Simulation summary

formula	space group	case	functional	remark	theoretical E_g [eV]
Gd2GeO5	P21/c	-	DFT-HSE06	-	5.65
CuUVO6	P21/c	-	DD-r2SCANH with spin-orbit coupling	-	2.39
gallium aluminum oxide (Ga2Al4O9)	P-3c1	-	DFT-HSE06	-	6.63
indium aluminum phosphide (InAl2P3)	Cc	-	DFT-HSE06	-	2.31
titanium bismuth oxide (Ti2BiO)	Immm	-	DFT-r2SCAN	-	0.00
magnesium tin boride (Mg3Sn2B4)	P-3m1	-	r2SCAN+rVV10	-	0.00
SrZr2NbTe2	P4/mmm	-	r2SCAN+rVV10	-	0.00
zinc beryllium telluride (ZnBe3Te4)	P3m1	-	DD-RSH-CAM with spin-orbit coupling	-	2.56
Pr2Te3O12	P-3m1	-	DFT-HSE06	4f levels left out	4.06
intermetallic Li4SrMg4	I4/mmm	-	DFT-r2SCAN	-	0.00
Zr28Ti8In8Pb5SnC20Bi6Te	Cm	-	DFT-PBEsol	-	0.00
thallium magnesium beryllium sulfide (TlMg7Be8S16)	P-4	-	r2SCANh	-	1.31
calcium osmium oxide (CaOsO3)	Pnma	nonmagnetic calculation	DFT-r2SCAN	-	0.00
Ba2AlNbO6	P63mc	-	DFT-HSE06	-	4.29
MgZnSe4	P21/c	-	G0W0 with spin-orbit coupling	-	2.22
Nb6Sb4HTe10	Cm	no spin	r2SCAN+rVV10	-	0.00
RbK2PrV2O8	C2/m	-	DFT-r2SCAN	4f levels left out	3.81
LiY(CN2)2	Pbcn	-	DFT-HSE06	-	4.69
yttrium scandium carbide (Y2Sc2C3)	I2_13	-	DFT-HSE06	-	1.18
magnesium mercury sulfide (MgHgS2)	R-3m	-	DFT-HSE06	-	2.54
cadmium tantalum oxide (Cd4Ta2O9)	P-3c1	-	DFT-HSE06	-	3.53
magnesium cobalt fluoride (Mg3Co2F12)	P-42_1m	-	DFT-HSE06	-	4.33
NaLaSi2Te2O12	P312	-	DFT-HSE06	-	5.34
lanthanum manganese germanide (LaMn2Ge2)	I4/mmm	-	DFT-r2SCAN	-	0.00